crystal; space group; system; method; remark; result
NaRhF₆; Fm3̄m; O replacing F, 4.17% O doping; r²SCAN; doubtful; "cell parameter a 8.262 Å; ⟨dNN⟩ at the dopant site 1.754 Å; relative variation of the volume per atom 0.473 %"
post-perovskite magnesium metagermanate; -; Mo replacing Mg, 1 of 6 replaced; r²SCAN; -; "cell parameter a 2.836 Å; unit-cell edge length b 9.548 Å; lattice parameter c 7.013 Å; average of the 8 shortest interatomic distances from the doping site 2.325 Å; relative variation of the volume per atom 4.406 %"